{"compound": "Ni3GaTe2", "system": "sheet, two layers, parallel, Te over Te", "method": "LDA", "average DOS within approximately ±0.2 eV of the Fermi level [states/eV per atom]": 0.622, "bilayer binding energy [J m⁻²]": 0.199}
{"compound": "InSb2Se", "system": "sheet, two layers, parallel, Sb over Sb", "method": "HSE03", "average DOS within approximately ±0.2 eV of the Fermi level [states/eV per atom]": 0.340}